First-principles data

(11$\bar{2}$0) GaInAg$_{2}$O$_{4}$ surface (space group No. 164) by DFT (r2SCAN) → surface energy γ 0.85 J/m^2
(100) PtCuTe$_{4}$ surface (space group No. 10) by r²SCAN+rVV10 → surface energy γ 0.35 J/m^2
(221) Pt$_{5}$Mg$_{3}$ surface (space group No. 65) by DFT (r2SCAN) → surface energy γ 1.52 J/m^2
(023) ZrLu$_{2}$O$_{5}$ surface (space group No. 63) by DFT (r2SCAN) → surface energy γ 1.19 J/m^2